Simulation summary

Calculations on an O₂Si≡Si• centre near the SiO2/Si(111) interface (1.4 Å into the amorphous SiO2 from interface 1, total charge -1, reaction: Si-H + H in a bond of the channel → bare Si + H2) with HISS + transition-state theory with a kT/h prefactor (remark: one path at one site in one model; the bonds that change differ from those named; a lower spin state wasn't relaxed; the same calculation in HSE06 missed its lab check) yield a log10(kf/s⁻¹) with zero-point energy correction at 125 °C of -10.2, a log10(kf/s⁻¹) with zero-point energy correction at 400 °C of -0.5, a log10 k_−1 (k_−1 in s⁻¹, reverse step, ZPE-corrected) at 125 °C of 8.1 and a log10 k_−1 (k_−1 in s⁻¹, reverse step, ZPE-corrected) at 400 °C of 10.3.
Calculations on a Ge dangling bond (backed by two Si and one Ge) near the interface of SiO2 on relaxed Si0.5Ge0.5(001) (0.9 Å into the Si0.5Ge0.5 from interface 1, total charge 0, reaction: Ge-H + H′2 → Ge-H′ + HH′) with HISS + transition-state theory with a kT/h prefactor (remark: one path at one site in one model; HSE06 and r2SCAN have different tops; the same calculation in HSE06 missed its lab check) yield a log10(kf/s⁻¹) with zero-point energy correction at 125 °C of -25.4, a log10(kf/s⁻¹) with zero-point energy correction at 400 °C of -9.5, a log10 k_−1 (k_−1 in s⁻¹, reverse step, ZPE-corrected) at 125 °C of -25.4 and a log10 k_−1 (k_−1 in s⁻¹, reverse step, ZPE-corrected) at 400 °C of -9.5.
With r²SCAN + transition-state theory with a kT/h prefactor, we obtain for a vacant O site near the interface of (001)-oriented monoclinic HfO2 on amorphous SiO2 (0.6 Å into the amorphous SiO2 from interface 2, total charge +1, reaction: H in the O vacancy → the vacancy + H on a nearby anion) (remark: one path at one site in one model; not checked against measurements) a log10(kf/s⁻¹) with zero-point energy correction at 125 °C of -21.1 and a log10(kf/s⁻¹) with zero-point energy correction at 400 °C of -7.0.
Calculations on a Si dangling bond backed by two Si and one Ge near the interface of the HfO2/SiO2 stack on Si0.5Ge0.5(001) strained to Si (0.5 Å into the Si0.5Ge0.5 from interface 1, the upper (001) face of Si0.5Ge0.5 against SiO2, total charge 0, reaction: Si-H → bare Si + H in a nearby bond) with HISS + transition-state theory with a kT/h prefactor (remark: one path at one site in one model; the same calculation in HSE06 missed its lab check) yield a log10(kf/s⁻¹) with zero-point energy correction at 125 °C of -21.9 and a log10(kf/s⁻¹) with zero-point energy correction at 400 °C of -7.4.